r2SCAN+rVV10 run on cesium barium cadmium chloride Cs2BaCdCl6 in Fm-3m finished: electron density-of-states effective mass = 0.42 mₑ, 300 K effective density of conduction-band states N_C = 6.8e+18 cm⁻³, spacing of the two lowest CBs = 1.24 eV, m_h = 1.1 mₑ, valence band DOS mass = 8.7 mₑ, N_V (300 K) = 6.4e+20 cm⁻³
r²SCAN run on La2AgAu6 in P-3m1 finished: per-atom electron population of the occupied La(5d) states = 2.1, La 5d-band center vs. E_F (occupied states) = -3.07 eV, per-atom electron population of the occupied La(4f) states = 0.2, La 4f-band center vs. E_F (occupied states) = -2.77 eV, per-atom electron population of the occupied Ag(4d) states = 9.8, Ag 4d-band center vs. E_F (occupied states) = -4.66 eV
r2SCAN shifted to the HSE06 gap run on Cu3PSe2S2 in Pmn21 finished: calculated E_onset − E_g = 0.11 eV, energy at which direct absorption first reaches 10 per micrometre = 2.24 eV, α_dir(589 nm) = 7.2 per μm, photovoltaic efficiency limit of a 0.5 μm film from direct optical transitions = 27.6 %
r²SCAN run on MgZr2Ni intermetallic in P4mm finished: interband imaginary permittivity ε″ at 0.5 eV = 35, interband imaginary permittivity ε″ at 0.75 eV = 51, interband imaginary permittivity ε″ at 1 eV = 43, interband imaginary permittivity ε″ at 1.25 eV = 44, interband imaginary permittivity ε″ at 1.5 eV = 31, interband imaginary permittivity ε″ at 2 eV = 24
r2SCAN+U shifted to the HSE06 gap run on V4O3F9 in P1 finished: calculated E_onset − E_g = 0.22 eV, energy at which direct absorption first reaches 10 per micrometre = 2.85 eV, α_dir(589 nm) = 0.00 per μm, photovoltaic efficiency limit of a 0.5 μm film from direct optical transitions = 10.0 %
r²SCAN run on chromium iron boride CrFeB2 in Pmc21 finished: atomic volume = 8.3 Å³ per atom
r²SCAN run on Y2Ni2Te in P-6m2 finished: K = 83.0 GPa
r2SCAN+rVV10 run on Ta2PtSe4S2 in C2/m finished: atomic volume = 21.5 Å³ per atom
r²SCAN run on yttrium gallium nitride Y3GaN in Cmcm finished: per-atom electron population of the occupied N(2p) states = 4.1, N 2p-band center vs. E_F (occupied states) = -3.61 eV
r²SCAN run on rubidium potassium rhenium oxide Rb3K2ReO6 in C2/m finished: Bader volume averaged over Rb sites = 24.8 Å3, Bader volume averaged over K sites = 18.6 Å3, Bader volume averaged over Re sites = 8.9 Å3, Bader volume averaged over O sites = 15.3 Å3
HSE06 run on FeSeO4 in Cmcm finished: calculated minimum direct energy gap = 2.74 eV
r²SCAN run on Hf3FeRu2 intermetallic in P4/mmm finished: shear modulus = 101 GPa, Young modulus = 257 GPa, Poisson ratio (ν) = 0.28, D_calc = 13.4 g/cm³, K = 192 GPa, universal elastic anisotropy index = 0.40
r2SCAN+rVV10 run on Cs4La3PaSe8 in R-3m finished: magnetic moment = 0.00 μB per atom
r2SCAN+U+rVV10 shifted to the HSE06 gap run on ZrVO2Cl2 in Pmm2 finished: refractive index n_a at 589 nm = 2.23, n (E ∥ b, λ = 589 nm) = 2.27, refractive index at 589 nm for light polarized along c = 2.16
r²SCAN run on ScZrPd2 intermetallic in P4/mmm finished: Bader volume averaged over Sc sites = 11.0 Å3, Bader volume averaged over Zr sites = 14.5 Å3, Bader volume averaged over Pd sites = 23.8 Å3
r²SCAN run on CaYRh2In4 intermetallic in Amm2 finished: interband imaginary permittivity ε″ at 0.5 eV = 49, interband imaginary permittivity ε″ at 0.75 eV = 42, interband imaginary permittivity ε″ at 1 eV = 27, interband imaginary permittivity ε″ at 1.25 eV = 26, interband imaginary permittivity ε″ at 1.5 eV = 18, interband imaginary permittivity ε″ at 2 eV = 14